Simulation summary

Ru(C$_2$H$_5$) adsorbed on the Ru (10$\bar{1}$1) facet by r2SCAN+rVV10//rev-vdW-DF2 (remark: the same calculation in rev-vdW-DF2 missed its lab check) → formation energy relative to Ru(s), CH$_4$(g) and H$_2$(g) 1.30 eV